{"compound": "Li2Ta3N5", "space_group": "C2/m", "system": "niobium incorporated on the tantalum sublattice (Nb_Ta) (site 2 of 3), doped with 5.56% niobium", "method": "r²SCAN+SOC", "density of states within about 0.4 eV of the Fermi level [states/eV per atom]": 0.133}
{"compound": "ordered Hf1.5Zr0.5CSn", "space_group": "P3m1", "system": "neutral vacancy on the carbon sublattice (V_C) (next to 6 Hf), simulation box of 32 atoms", "method": "DFT-r2SCAN", "density of states within about 0.4 eV of the Fermi level [states/eV per atom]": 0.411}
{"compound": "Sc2NbSi2", "space_group": "P4/mbm", "system": "zirconium incorporated on the niobium sublattice (Zr_Nb), 1 out of 6", "method": "DFT-r2SCAN", "density of states within about 0.4 eV of the Fermi level [states/eV per atom]": 0.771}
{"compound": "Cs2ZnF5", "space_group": "P4/mmm", "system": "neutral vacancy on the fluorine sublattice (V_F) (6-fold site), simulation box of 32 atoms", "method": "TASK", "density of states within about 0.4 eV of the Fermi level [states/eV per atom]": 0.462}
{"compound": "ScZn2Ga", "space_group": "P4/mmm", "method": "HSEsol", "density of states within about 0.4 eV of the Fermi level [states/eV per atom]": 0.442}
{"compound": "La3YSb4", "space_group": "Cmmm", "method": "DFT-PBEsol", "density of states within about 0.4 eV of the Fermi level [states/eV per atom]": 0.199}
{"compound": "Co6ZrSi4", "space_group": "P-6m2", "method": "DFT (LDA)", "density of states within about 0.4 eV of the Fermi level [states/eV per atom]": 0.657}
{"compound": "ScZrCu10", "space_group": "Pmmm", "system": "neutral vacancy on the copper sublattice (V_Cu) (site 4 of 5), simulation box of 24 atoms", "method": "DFT-HSE06", "density of states within about 0.4 eV of the Fermi level [states/eV per atom]": 0.501}
{"compound": "PtNi12Sb3", "space_group": "P4/mmm", "system": "zinc incorporated on the nickel sublattice (Zn_Ni) (site 5 of 5), doped with 8.33% zinc", "method": "DFT-r2SCAN", "density of states within about 0.4 eV of the Fermi level [states/eV per atom]": 1.032}
{"compound": "orthorhombic lanthanum titanium trioxide", "system": "chlorine incorporated on the oxygen sublattice (Cl_O) (4-fold site), 1 out of 24", "method": "DFT-r2SCAN", "density of states within about 0.4 eV of the Fermi level [states/eV per atom]": 0.509}
{"compound": "Mn27Co2", "space_group": "Cm", "system": "widely separated impurity pair", "method": "DFT (LDA)", "remark": "doubtful", "density of states within about 0.4 eV of the Fermi level [states/eV per atom]": 1.593, "spin polarisation near the Fermi level [%]": 2.94, "net spin moment of the cell [μB]": 18.16, "largest spin moment on one atom [μB]": 2.943}
{"compound": "ScZrNi4Al2", "space_group": "P-6m2", "system": "Ga substituting for Al, 25% Ga", "method": "DFT (LDA)", "density of states within about 0.4 eV of the Fermi level [states/eV per atom]": 0.647}
{"compound": "VMnFeCo", "space_group": "F-43m", "system": "Mg substituting for Mn, 1 in 8", "method": "DFT-PBEsol", "remark": "doubtful", "density of states within about 0.4 eV of the Fermi level [states/eV per atom]": 0.775, "spin polarisation near the Fermi level [%]": -17.43, "net spin moment of the cell [μB]": 34.07, "largest spin moment on one atom [μB]": 2.232}
{"compound": "moncheite (platinum ditelluride)", "system": "nickel incorporated on the platinum sublattice (Ni_Pt), 1 out of 9", "method": "DFT-HSE06", "density of states within about 0.4 eV of the Fermi level [states/eV per atom]": 0.303}
{"compound": "W3Sn", "space_group": "Pm-3n", "method": "DFT-PBEsol", "density of states within about 0.4 eV of the Fermi level [states/eV per atom]": 0.509}
{"compound": "Nb3S4", "space_group": "P63/m", "system": "C substituting for S (4-fold site), 12.5% C", "method": "DFT-r2SCAN", "density of states within about 0.4 eV of the Fermi level [states/eV per atom]": 0.389}